## V_O–2F complex near the interface of a-SiO₂ on a-InGaZnO₄, 0.3 Å into the amorphous SiO2 from interface 1
r2SCAN results
remark: one site in one model; the same calculation in HSE06 missed its lab check
trap energy ET − EV for the +1/0 transition, with respect to the a-InGaZnO₄ valence band: 0.06 eV

## corundum (Al₂O₃), C on the Al site adjacent to N on the O site (CAl–NO), charge -1, spin 1/2, about C1 symmetry, nucleus: Al with 5 O at 1.87 to 1.99 Å and 1 N at 2.01 Å, 2.87 Å from the atom with the most spin
DD-PBE0 on HSE06 geometries results
remark: this charge is never the stable one; the isotropic part lacks core polarization
isotropic ²⁷Al HFCC: 37.7 MHz
²⁷Al dipolar hyperfine coupling b (A∥ = a_iso + 2b): 2.99 MHz

## cleavage of the Rh(PF₃)₄–H bond in gas-phase RhH(PF₃)₄
B2GP-PLYP-D3(BJ)//ωB97X-D3(BJ) results
remark: not checked against measurements
bond dissociation energy at 0 K: 3.20 eV

## rutile TiO₂ with 1 Ba_Ti and 2 H_i per 8-f.u. cell, lowest arrangement found, stress-free, space group Cm
r2SCAN+rVV10 results
remark: not checked against measurements; the rutile cell is partly reconstructed
effective coordination number of Ba: 5.8
maximum displacement d_max of Ba from its ideal site: 0.72 Å
maximum displacement d_max of O from its ideal site: 0.71 Å
mean bond distance around H: 0.968 Å
minimum first-shell bond length R_min of H: 0.968 Å
effective coordination number of H: 1

## tetragonal Al₃Ta [I4/mmm], cleavage along the (100) plane, D022 structure, cut between atomic planes 1.92 Å apart, with Ta and Al outermost on both sides
r2SCAN results
unrelaxed E_sep (opening δ = 0.15 Å): 0.117 J/m2
unrelaxed E_sep (opening δ = 0.3 Å): 0.417 J/m2
unrelaxed E_sep (opening δ = 0.45 Å): 0.831 J/m2
unrelaxed E_sep (opening δ = 0.6 Å): 1.300 J/m2
unrelaxed E_sep (opening δ = 0.65 Å): 1.461 J/m2
unrelaxed E_sep (opening δ = 0.8 Å): 1.936 J/m2

## a-SiO₂, one Ne atom, at one cell's lowest site, centred 3.07 Å from the nearest atom of the undisturbed glass, closest contact Ne to O 3.09 Å, at rest
r2SCAN+rVV10 results
remark: a learned potential made the glass
highest harmonic eigenfrequency of the guest with the glass immobilised: 60 1/cm
2nd highest harmonic frequency from the guest-only partial Hessian: 40 1/cm
harmonic wavenumber ν̃ of the 3rd highest guest mode in a rigid glass matrix: 30 1/cm

## hexagonal Ru [P6₃/mmc], growth-type intrinsic stacking fault (I1) on (0001), under 3% compressive strain along the plane's normal, counting the work against that constant stress
r2SCAN results
remark: rough
dilatation normal to the fault plane: 0.03 Å

## initially clean diamond(100)-(2×1) with symmetric dimers after adsorption of 19.8 F atoms per nm², removal of one surface atom as CF4(g), 1.01 nm² cell
rev-vdW-DF2//r2SCAN+rVV10 results
remark: not checked against measurements; a rebuilt layer, which a real surface needn't reach; an upper bound; its electronic state is in doubt; r2SCAN+rVV10's magnetism here may be an artefact; this coverage is unstable against its neighbours, or a lower structure was missed
energy cost of removal at the easiest site found, with any ligands abstracted from the surface: -0.82 eV

## clean W(110), ordered monolayer of the alkyne C14H26 (R-C≡CH → RCC* + ½ H2, R = dodecyl), 4.72 molecules per nm², 1 per cell
rev-vdW-DF2 results
remark: this kind of calculation missed its lab check; such changes were mostly too negative
overlayer-induced change in work function ΔW: -1.13 eV

## the gas-phase silylation Al(CH3)3 + SiH4 → Al(SiH3)(CH3)2 + CH4
transition-state theory with Eckart tunneling on CCSD(T)//ωB97X-D3(BJ) results
remark: not checked against measurements
log10 rate constant (cm3 molecule-1 s-1, 100 °C, high-P limit): -31.8
log10 rate constant (cm3 molecule-1 s-1, 200 °C, high-P limit): -27.9
log10 rate constant (cm3 molecule-1 s-1, 300 °C, high-P limit): -25.2
log10 rate constant (cm3 molecule-1 s-1, 400 °C, high-P limit): -23.2

## clean (1̄11)-oriented monoclinic HfO₂ surface, surface O atom (bonded to 2 Hf, and to Si of the adsorbate; 0.1 Å above the adsorbate-free surface's top heavy atom) beside reacted SiCl4 (split into Cl3Si (on Hf and O) and Cl (on Hf)), coverage 0.76 per nm²
HSE06 ΔSCF on r2SCAN+rVV10 geometries results
remark: its lab check passed, but had no case like this; other products may be lower
O 1s BE (vs. E_vac of the adsorbate-free surface, one-point calibration to experiment): 537.03 eV
O 1s core-level shift with respect to the substrate line: 1.54 eV

## F₂ adsorbed on a bare amorphous InGaZnO₄ slab, coverage 0.86 per nm², reacted: split into F (on Ga and Zn) and F (on Zn), 1 F-F bond opened
ωB97M-V//r2SCAN+rVV10 results
remark: not checked against measurements; one small patch, and a learned potential made the glass; other products may be lower
reactive adsorption energy E_ads vs. gas-phase adsorbate (more negative = stronger binding): -4.48 eV

## the reaction CHNH2* → CHNH* + H* on Mo(321)
rev-vdW-DF2 results
remark: this method missed its lab check
activation energy from the adsorbed reactant: 0.77 eV

## the reaction TaCl5* + Si* → TaCl4* + SiCl* on Si-terminated TaSi2(10-12)
harmonic transition-state theory on rev-vdW-DF2 results
remark: this method missed its lab check on barriers; the barrier may be far too high, as the path may not begin at the reactant's lowest pose
common logarithm of the rate constant of the forward reaction in s⁻¹ per site, at 200 °C and unit coverages: 3.2
common logarithm of the rate constant of the forward reaction in s⁻¹ per site, at 300 °C and unit coverages: 5.0
common logarithm of the rate constant of the forward reaction in s⁻¹ per site, at 400 °C and unit coverages: 6.3
log10 of the reverse reaction rate per site in s⁻¹ at unit coverages and 300 °C: 1.1

## Si(100)-(2×1), with one H on each dimer atom, C atom (in C3H8N; bonded to 3 H and N) of the adsorbed product of the step Si-H* + Hf(NEtMe)4 → Si-NEtMe* + HfH(NEtMe)3, coverage 0.85 per nm²
r2SCAN on r2SCAN+rVV10 geometries results
remark: the product may have lower forms
ground-state partial charge on C from Bader analysis: 0.37 e
atoms-in-molecules (AIM) charge on C with the core vacancy present and its charge counted: -0.77 e
core-hole-induced increase in the adsorbate's Bader electron count (overestimates CT): 0.18

## GaN, Sc on the Ga site adjacent to a Ga vacancy (ScGa–VGa), net spin 3 μB at charge 0 and 2 μB at charge -1
DD-r2SCAN results
remark: the spin is unsure; from an extrapolated curve; such barriers missed their lab check, and real ones can be far lower
electron capture barrier Eb (classical, CCD, initial charge state q = 0): 1.11 eV

## TiN(100) (clean surface), MoO2Cl2 adsorbed on a full inhibitor layer of bis(dimethylamino)dimethylsilane (bound by SiMe2(NMe2)2 → SiC4H12N* + C2H6N*; 1.1 per nm²), 1.78 nm² cell
transition-state theory on rev-vdW-DF2//r2SCAN+rVV10 results
remark: not checked against measurements; with estimated vibrations
activation energy of non-dissociative desorption at 400 °C (Arrhenius): 3.32 eV
log10 of the rate constant for non-dissociative desorption in s⁻¹ at 250 °C: -12.9
log10 of the rate constant for non-dissociative desorption in s⁻¹ at 400 °C: -5.8
log10 of the rate constant for non-dissociative desorption in s⁻¹ at 550 °C: -1.2

## the reactant complex of the gas-phase abstraction TaI5 + SiH3 → TaI4 + SiH3I, doublet
ωB97M-V//ωB97X-D3(BJ) results
remark: not checked against measurements; strong spin-orbit coupling is left out
H_rel (298 K, separated reactants as zero): -22.8 kJ mol⁻¹

## Pca2₁ ZrO₂ with 6.25% Cd on cation sites, compensated by vacancies on 3.12% of O sites, stress-free, one quasi-random Zr30Cd2O62 cell
r2SCAN results
remark: not checked against measurements
lattice constant a: 5.286 Å
b: 5.071 Å
c: 5.136 Å

## tetragonal Ni₄HfP₂ [P4₂/mnm], r2SCAN structure
LAK + Boltzmann transport with a constant mean free path results
remark: not checked against measurements
transverse Lorentz-force magnetoresistance Δρ/ρ (mean over three axes, B × MFP = 100 T nm): 1.8 %
transverse Lorentz-force magnetoresistance Δρ/ρ (mean over three axes, B × MFP = 1000 T nm): 42 %
relative resistivity change from orbital motion in a longitudinal magnetic field, averaged over three axes at Bℓ = 100 T nm: 0.58 %
relative resistivity change from orbital motion in a longitudinal magnetic field, averaged over three axes at Bℓ = 1000 T nm: 11 %

## wurtzite GaN co-doped with Mg (8.33% of cation sites) and Si (8.33% of cation sites), (0001) film at -2% biaxial strain, one quasi-random Ga40Mg4Si4N48 cell, single domain
r2SCAN+rVV10 results
clamped-ion contribution to the piezoelectric constant e33: -0.86 C m⁻²
internal-strain part of the piezoelectric stress constant e33: 1.43 C m⁻²
clamped-ion elastic constant C33: 500 GPa

## decomposition of adsorbed Si(CH₃)₃(OC(CH₃)(CHC(CH₃)(O))) to adsorbed Si(CH₃)₂(OC(CH₃)(CHC(CH₃)(O))) and adsorbed CH₃ on Ir(111)
optB88-vdW//rev-vdW-DF2 results
remark: the same calculation in rev-vdW-DF2 missed its lab check
activation energy from the adsorbed reactant: 1.33 eV
transition-state energy referenced to the vapour-phase reactant: -0.93 eV

## reaction CuI* + Al* → AlI* + Cu* on Al-terminated θ-CuAl2(001)
harmonic transition-state theory on r2SCAN+rVV10//rev-vdW-DF2 results
remark: the same calculation in rev-vdW-DF2 missed its lab check on barriers; the surface itself rearranges; the saddle is only one stage's, and another may be higher; DFT didn't follow the whole path
log10 of the reverse reaction rate per site in s⁻¹ at unit coverages and 300 °C: 13.1

## Pca2₁ HfO₂ with 12.5% Sc on cation sites, compensated by vacancies on 3.12% of O sites, stress-free, one quasi-random Hf28Sc4O62 cell
HSE06 results
mean static relative permittivity at constant strain: 21.1
κ along the long axis a (static, fixed strain): 18.8
constant-strain static dielectric constant, b-axis component: 21.1
static relative permittivity εr along the polar c-axis at constant strain: 23.4

## BHF(ads) on Rh(211)
rev-vdW-DF2 results
remark: some starts fell apart, so it may be short-lived
shortest interfacial B–Rh bond, adsorbate B to surface Rh: 2.17 Å
boron–hydrogen bond length in the adsorbate: 1.22 Å
boron–fluorine bond length in the adsorbate: 1.35 Å

## elementary step Ni(CH₃CH(CH₃)NC(CH₂)NCH(CH₃)CH₃)(ads) → Ni(ads) + CH₃CH(CH₃)NC(CH₂)NCH(CH₃)CH₃(ads) on the mixed Ni/Si-terminated NiSi(111) surface
rev-vdW-DF2 results
remark: this method missed its lab check
activation energy from the adsorbed reactant: 0.71 eV

## hydroxylated m-ZrO₂(1̄11) surface at a bridging OH coverage of 4.5 nm⁻², band of the antisymmetric deformation of CH3 bonded to Si (6 modes per cell) at the reacting site after the step O-H* + SiMe3(NMe2) → O-SiMe3* + HNMe2, 1.3 nm² cell
PBEsol results
remark: not checked against measurements; the product may have lower forms
IR band intensity per simulation cell (electric field along the surface normal): 7.7 km/mol

## a 6-atom Cu cluster on Ag(111), unreacted with the surface
r2SCAN+rVV10 results
remark: this method missed its lab check
energy of the heaped or upright form less the flat-lying form: 0.12 eV

## cubic AlIr [Pm3̄m], isolated 4.02 nm thick (110) slab, 19 atomic layers, 300 K, current along [001]
r2SCAN results
remark: not checked against measurements
ballistic conductance per unit width at E − EF = -0.2 eV: 20.8 G₀/nm
ballistic conductance per unit width at E − EF = -0.1 eV: 20.8 G₀/nm
ballistic conductance per unit width at E − EF = +0.1 eV: 20.3 G₀/nm
ballistic conductance per unit width at E − EF = +0.2 eV: 22.4 G₀/nm

## cyclo[C(CH₂CH₃)CH₂CH₂CH₂CH₂] adsorbate on Ni-terminated Ni₂Si(100) in the δ phase (setting with b < a < c)
r2SCAN+rVV10//rev-vdW-DF2 results
remark: the same calculation in rev-vdW-DF2 missed its lab check
formation energy ΔEf with respect to gaseous CH₄ and H₂: 4.82 eV

## amorphous multicomponent oxide with In, Ga and Zn cations in a mole ratio of 2:2:1, O atom (bonded to 2 In and 1 Ga at 1.83 to 2.12 Å), defect-free, quenched sample 3
HSE06 on r2SCAN geometries results
remark: such values missed their lab check; a learned potential made the glass
C_Q (e²qQ/h) of ¹⁷O: 4.19 MHz

## intermediate in the aqueous cleavage of the Si-O bond of Si(OSiH3)(OH)2-OH (a cluster model of SiO2) by HF with H3O⁺, 3 further explicit waters, etchant at 1 mol/L, its parts already together, associative path; at this point: adduct
B3LYP-D4/C-PCM results
Si–O distance to the leaving group: 1.881 Å
internuclear separation R(Si–F) of the new bond: 1.701 Å
entering group–reaction centre–leaving group bond angle: 179 degrees